Simulation summary

crystal & space group & case & theory & remark & result \\
\hline
Mg$_{6}$ZrO$_{8}$ (magnesium zirconium oxide) & Fm$\bar{3}$m & Se dopant on an O site (SeO) (5-fold site), on 1 of 32 sublattice sites & optB86b-vdW & - & calculated width of the largest electronic gap close to E$_{F}$ 3.215 eV; calculated HOMO-LUMO energy gap ΔE$_{HL}$ 3.215 eV \\
Mg$_{3}$Co$_{4}$Si$_{4}$ (magnesium cobalt silicide) & I$\bar{4}$3m & Cd dopant on a Mg site (CdMg), on 1 of 12 sublattice sites & PBEsol & - & DOS within ~0.4 eV of E$_{F}$ 0.418 states/eV per atom \\
Sc8BiSb5 & I-4 & Pb substituting for Sb (site 1 of 2), 1 in 10 & r2SCAN & - & lattice parameter along the a axis 8.767 Å; cell length c 8.698 Å; average distance from the dopant site to its 8 nearest neighbors 3.044 Å; per-atom volume change ΔV/V$_{0}$ 0.468 % \\
TaW$_{3}$Se$_{8}$ (tantalum tungsten selenide) & Pmm2 & neutral Ta antisite on the W site (TaW) (site 3 of 3), 24-atom supercell, referenced to the pure elements & LDA & doubtful: it includes the strain energy of another functional's geometry & ΔE$_{f}$ -0.9 eV \\
hexagonal YH$_{3}$O$_{3}$ & - & (0001) slab, d$_{slab}$ = 7.0 Å & vdW-DF-cx & - & E$_{vac}$ − E$_{VBM}$ 5.5 eV \\
Ni$_{2}$InTe (nickel indium telluride) & Pbcm & neutral Te vacancy (VTe), supercell size: 32 atoms & PBEsol & - & DOS within ~0.4 eV of E$_{F}$ 0.583 states/eV per atom \\
FeRhS$_{4}$ (iron rhodium sulfide) & P2$_{1}$/c & - & PBEsol & - & DOS within ~0.4 eV of E$_{F}$ 0.617 states/eV per atom; isotropic shear modulus μ (Hill approximation) 109.1 GPa; Hill Young's modulus E$_{H}$ 269.8 GPa; ν (Hill average) 0.236; polycrystalline longitudinal sound velocity 7.391 km/s; polycrystalline transverse sound velocity 4.343 km/s \\
TaSn$_{3}$S$_{8}$ (tantalum tin sulfide) & P$\bar{3}$m1 & neutral Sn vacancy (VSn) (site 2 of 2), supercell size: 36 atoms & r2SCAN & - & DOS within ~0.4 eV of E$_{F}$ 0.488 states/eV per atom \\
intermetallic NbCo$_{3}$Al$_{2}$ & P4/mmm & (110) slab, d$_{slab}$ = 7.8 Å & r2SCAN & - & ⟨d$_{NN}$⟩ 2.457 Å; film thickness t from the outermost nuclear positions 6.228 Å; minimum interatomic distance 2.406 Å \\
intermetallic Hf$_{2}$V$_{3}$Fe & P6$_{3}$/mmc & (10$\bar{1}$0) slab, d$_{slab}$ = 8.9 Å & PET-OMat-S (machine-learned potential) & - & surface energy γ 2.3 J m-2 \\
TaAlSi (tantalum aluminum silicide) & P3$_{2}$12 & (0001) slab, d$_{slab}$ = 13.5 Å & rev-vdW-DF2 & - & DOS within ~0.2 eV of E$_{F}$ 0.507 states/eV per atom \\
ordered Sn$_{0.5}$Ge$_{0.5}$Se$_{0.5}$Te$_{0.5}$ & Pm & 2D slab, thickness 1 layer & r2SCAN+rVV10 & - & calculated VBM–CBM gap 0.8 eV \\
VCo$_{3}$Se$_{4}$ (vanadium cobalt selenide) & P$\bar{4}$3m & - & PBEsol & - & DOS within ~0.4 eV of E$_{F}$ 0.864 states/eV per atom; isotropic shear modulus μ (Hill approximation) 19.87 GPa; Hill Young's modulus E$_{H}$ 53.78 GPa; elastic stiffness coefficient c$_{11}$ 101.1 GPa; elastic stiffness coefficient c$_{12}$ 40.89 GPa; elastic stiffness coefficient c$_{44}$ 14.95 GPa \\
ordered Pt$_{3}$Ge$_{1.5}$Si$_{0.5}$ & C2/m & Pd dopant on a Pt site (PdPt) (next to 3 Ge, 5 Pt and 2 Si), on 1 of 18 sublattice sites & OFR2 & - & DOS within ~0.4 eV of E$_{F}$ 0.354 states/eV per atom \\
intermetallic Ti$_{2}$Ir$_{2}$Sn & P4/mbm & - & r2SCAN & - & lattice parameter along the a axis 7.467 Å; cell length c 2.974 Å \\
Fr5RbH2Cl4 & Cm & middle pair & r2SCAN & doubtful: the reference from which the result counts may be unsound & binding energy E$_{b}$ of the defect pair (negative for attraction) -0.070 eV \\